DFT results

## MoWAl in Cmcm, no. 63
HSE06 results
mean density of states in a window of roughly ±0.2 eV centred on E$_F$: 0.392 states/eV per atom

## BaPt$_4$Ga in F$\bar{4}$3m, no. 216
HSE06 results
mean density of states in a window of roughly ±0.2 eV centred on E$_F$: 0.247 states/eV per atom

## B2 CoGa in Pm-3m
GW (G0W0@PBEsol) results
mean density of states in a window of roughly ±0.2 eV centred on E$_F$: 0.688 states/eV per atom
avg. Fermi velocity v$_F$: 2.270 10⁵ m/s

## Zr$_3$SiC in Pm$\bar{3}$m, no. 221
LDA results
mean density of states in a window of roughly ±0.2 eV centred on E$_F$: 0.737 states/eV per atom

## Sn$_2$Si$_3$C$_3$ in Pm, no. 6, (100) in-plane biaxial strain of +1%
optB88-vdW results
mean density of states in a window of roughly ±0.2 eV centred on E$_F$: 0.188 states/eV per atom

## PdNiGe in P4/nmm, no. 129, +1.5% (110) biaxial strain, out-of-plane dimension fixed
r2SCAN+rVV10 results
mean density of states in a window of roughly ±0.2 eV centred on E$_F$: 0.173 states/eV per atom

## Sc2Si3 in Fdd2
vdW-DF2 results
mean density of states in a window of roughly ±0.2 eV centred on E$_F$: 0.381 states/eV per atom

## NiAgAl2 in Fm-3m
HSE12s results
mean density of states in a window of roughly ±0.2 eV centred on E$_F$: 0.178 states/eV per atom
avg. Fermi velocity v$_F$: 14.01 10⁵ m/s
Hill shear modulus: 43.82 GPa
modulus of elasticity (Hill average): 118.6 GPa
elastic constant C$_{11}$: 161.4 GPa
elastic constant C$_{12}$: 121.7 GPa

## ZrTi$_2$Ru$_3$ in P4/mmm, no. 123
HSE12s results
mean density of states in a window of roughly ±0.2 eV centred on E$_F$: 0.196 states/eV per atom

## SrFe$_2$C$_2$ in I4/mmm, no. 139
PBEsol results
mean density of states in a window of roughly ±0.2 eV centred on E$_F$: 0.553 states/eV per atom
Hill shear modulus: 80.64 GPa
modulus of elasticity (Hill average): 201.7 GPa
elastic constant C$_{11}$: 328.0 GPa
elastic constant C$_{12}$: 102.9 GPa
elastic constant C$_{13}$: 57.65 GPa

## Heusler FeCo$_2$Ge
PBEsol results
mean density of states in a window of roughly ±0.2 eV centred on E$_F$: 1.185 states/eV per atom
avg. Fermi velocity v$_F$: 2.101 10⁵ m/s
spin polarization near E$_F$: -68.12 %
highest spin magnetic moment among all atomic sites: 2.794 μ_B

## TiNbMoCu$_5$ in P4/mmm, no. 123
LDA results
mean density of states in a window of roughly ±0.2 eV centred on E$_F$: 0.874 states/eV per atom

## Sr$_4$ZnIn in P4/mmm, no. 123, +2.4% strain along [001], no Poisson relaxation
PBEsol results
mean density of states in a window of roughly ±0.2 eV centred on E$_F$: 0.796 states/eV per atom
strain energy E$_s$: 2.188 meV/atom
σ$_{uniaxial}$ (tensile > 0): 0.696 GPa

## Pt$_3$Pd in I4/mmm, no. 139, (001) in-plane biaxial strain of +3%
PBEsol results
mean density of states in a window of roughly ±0.2 eV centred on E$_F$: 1.713 states/eV per atom
avg. Fermi velocity v$_F$: 2.979 10⁵ m/s
mean biaxial stress (tension positive): 4.849 GPa

## V2TaNbC4 in P2/m
r²SCAN results
mean density of states in a window of roughly ±0.2 eV centred on E$_F$: 0.405 states/eV per atom

## Zr$_5$CN$_4$ in P$\bar{6}$m2, no. 187, in the Nb$_5$CN$_4$ lattice
SCAN results
mean density of states in a window of roughly ±0.2 eV centred on E$_F$: 0.519 states/eV per atom